Computed values

compound & system & method & remark & result \\
\hline
TS of the protolysis Al(CH$_3$)$_3$(g) + HBr(g) → Al(CH$_3$)$_2$Br(g) + CH$_4$(g) & singlet-state reaction & ωB97X-D3(BJ) & - & breaking Al–C bond length 2.03 Å; Mayer bond order for the Al-C bond being cleaved 0.85; breaking H–Br bond length 1.53 Å; Mayer bond order for the H-Br bond being cleaved 0.69; length of the forming Al–Br bond 2.69 Å; forming-bond Al-Br Mayer BO 0.36 \\
gaseous AlMe2(iPr-amd)⁻ & doublet, anion of: (N,N'-diisopropylacetamidinato)dimethylaluminium & ωB97X-D3(BJ) & the ion is at best metastable & distance between the central Al atom and a coordinating C atom 2.006 Å; distance between the central Al atom and a coordinating N atom 1.885 Å; ∠C–Al–C 110 °; smallest ∠(C–Al–N) 116 °; largest angle subtended at Al by C and N 119 °; ∠N–Al–N 73 ° \\
product complex of the gas-phase ligand exchange PtH2(CH3)Cp + AlH3 → PtH3Cp + AlH2(CH3) & total electron spin 0 & ωB97X-D3(BJ) & - & r(Al–C) for the bond made in the reaction 1.96 Å; Mayer bond index of the Al-C bond that the reaction creates 1.07 \\
transition state of the gas-phase ligand exchange Ti(N(CH3)2)3Cp + AlCl3 → Ti(N(CH3)2)3Cl + AlCpCl2 & singlet-state reaction & ωB97X-D3(BJ) & - & length of the forming Al–C bond 2.03 Å; forming-bond Al-C Mayer BO 0.83 \\
an intermediate of the gas-phase ligand exchange Ir(EtCp)(CO)2 + AlCl3 → IrCl(CO)2 + Al(EtCp)Cl2 & singlet, with both the old and the new bonds & ωB97X-D3(BJ) & - & r(Al–C) for the bond made in the reaction 2.02 Å; Mayer bond index of the Al-C bond that the reaction creates 0.95 \\
prereaction complex for the ligand exchange AlH(CH$_3$)$_2$(g) + SiCl(CH$_3$)$_3$(g) → AlH(CH$_3$)Cl(g) + Si(CH$_3$)$_4$(g) & total electron spin 0 & ωB97X-D3(BJ) & - & Al-C internuclear distance for the bond broken in going from reactants to products 1.96 Å; Al–C Mayer BO (bond cleaved in the reaction) 1.06; Si-Cl internuclear distance for the bond broken in going from reactants to products 2.13 Å; Si–Cl Mayer BO (bond cleaved in the reaction) 0.89; r(Al–Cl) for the bond made in the reaction 2.53 Å; Mayer bond index of the Al-Cl bond that the reaction creates 0.33 \\